Compound & Symmetry & Method & Intraband plasma frequency [eV] & Root-mean-square Fermi velocity [×10⁵ m/s] & Figure of merit ρ$_{0λ}$ [×10⁻¹⁶ Ω m²] & Minimum plasma frequency [eV] & Largest intraband plasma frequency [eV] & Resistivity × MFP along the best axis [×10⁻¹⁶ Ω m²] \\
\hline
CoRu3Ga4 & P4/mmm & r²SCAN & 5.09 & 4.03 & 9.30 & 3.77 & 5.64 & 7.78 \\